[harmonic transition-state theory on rev-vdW-DF2] splitting of CHNH₂* into NH₂* and CH* on the CoSi₂(111) surface with silicon as the outermost layer (remark: this method missed its lab check on barriers): log10 of the forward rate constant in s⁻¹ at 200 °C = 4.9, log10 of the forward rate constant in s⁻¹ at 300 °C = 6.4, log10 of the forward rate constant in s⁻¹ at 400 °C = 7.5, log₁₀(k_−1/s⁻¹), reverse step, per site with θ = 1 for each reacting adsorbate, T = 300 °C = 4.5
[harmonic transition-state theory on rev-vdW-DF2] RhI₃* -> RhI₂* + I* on RhSi(011) with the MnP structure, Si-terminated, in the b < a < c setting (remark: this method missed its lab check on barriers): log10 of the forward rate constant in s⁻¹ at 200 °C = 10.8, log10 of the forward rate constant in s⁻¹ at 300 °C = 11.1, log10 of the forward rate constant in s⁻¹ at 400 °C = 11.3, log₁₀(k_−1/s⁻¹), reverse step, per site with θ = 1 for each reacting adsorbate, T = 300 °C = 7.1, reactive sticking coefficient at 300 °C (log10) = 0.0
[harmonic transition-state theory on rev-vdW-DF2] reaction Ir(MeCp)(chd)* → Ir(cyclo[C(CH2)CHCHCHCH])(chd)* + H* on Ir(211), chd: 1,3-cyclohexadiene (remark: this method missed its lab check on barriers): log10 of the forward rate constant in s⁻¹ at 200 °C = -0.3, log10 of the forward rate constant in s⁻¹ at 300 °C = 2.1, log10 of the forward rate constant in s⁻¹ at 400 °C = 3.7, reactive sticking coefficient at 300 °C (log10) = 0.0
[harmonic transition-state theory on optB88-vdW//rev-vdW-DF2] decomposition of adsorbed RhF to Rh and F adatoms on Rh(111) precovered with 4.0 × 10¹⁴ I atoms/cm², 1.01 nm² surface supercell (remark: the same calculation in rev-vdW-DF2 missed its lab check on clean surfaces' barriers; the saddle has no imaginary mode on a rigid slab): log10 of the forward rate constant in s⁻¹ at 200 °C = 7.7, log10 of the forward rate constant in s⁻¹ at 300 °C = 8.4, log10 of the forward rate constant in s⁻¹ at 400 °C = 8.9, log₁₀(k_−1/s⁻¹), reverse step, per site with θ = 1 for each reacting adsorbate, T = 300 °C = 10.3
[harmonic transition-state theory on r2SCAN+rVV10//rev-vdW-DF2] the reaction RuO(dmpd)* → Ru(dmpd)* + O* on Ru(0001), dmpd: 2,4-dimethylpentadienyl (remark: the same calculation in rev-vdW-DF2 missed its lab check on barriers; the barrier may be far too high, as the path may not begin at the reactant's lowest pose): log10 of the forward rate constant in s⁻¹ at 200 °C = 7.8, log10 of the forward rate constant in s⁻¹ at 300 °C = 8.7, log10 of the forward rate constant in s⁻¹ at 400 °C = 9.3, log₁₀(k_−1/s⁻¹), reverse step, per site with θ = 1 for each reacting adsorbate, T = 300 °C = 6.5
[harmonic transition-state theory on RPBE//rev-vdW-DF2] surface reaction HCN* → CN* + H* on the Al-terminated γ-TiAl(110) surface: log10 of the forward rate constant in s⁻¹ at 200 °C = 3.0, log10 of the forward rate constant in s⁻¹ at 300 °C = 4.8, log10 of the forward rate constant in s⁻¹ at 400 °C = 6.1, log₁₀(k_−1/s⁻¹), reverse step, per site with θ = 1 for each reacting adsorbate, T = 300 °C = 5.5, reactive sticking coefficient at 300 °C (log10) = 0.0
[harmonic transition-state theory on RPBE//rev-vdW-DF2] NHN(a) → N₂(a) + H(a) on the Mo(321) facet: log10 of the forward rate constant in s⁻¹ at 200 °C = 7.1, log10 of the forward rate constant in s⁻¹ at 300 °C = 8.2, log10 of the forward rate constant in s⁻¹ at 400 °C = 8.9, log₁₀(k_−1/s⁻¹), reverse step, per site with θ = 1 for each reacting adsorbate, T = 300 °C = -1.1
[harmonic transition-state theory on r2SCAN+rVV10//rev-vdW-DF2] reaction SiOC(CH3)(CHC(CH3)(O))* → acac* + Si* on Ni/Si-terminated NiSi(010) (axes b < a < c), acac: acetylacetonate (remark: the same calculation in rev-vdW-DF2 missed its lab check on barriers): log10 of the forward rate constant in s⁻¹ at 200 °C = 2.7, log10 of the forward rate constant in s⁻¹ at 300 °C = 4.5, log10 of the forward rate constant in s⁻¹ at 400 °C = 5.8, log₁₀(k_−1/s⁻¹), reverse step, per site with θ = 1 for each reacting adsorbate, T = 300 °C = -1.2